Simulation summary

Within optB86b-vdW, a bilayer of GaSe-type GaInS2 (S-In-Ga-S from the bottom) on GaSe-type GaInS2 (S-Ga-In-S from the bottom) in AbbA AbbA stacking (sites lettered from the bottom, anions in capitals) (remark: not checked against measurements) is found to have an energy referenced to the AbbA BccB configuration of 72.07 meV per unit cell and a vertical separation between the closest atomic planes of neighboring layers of 3.620 Å.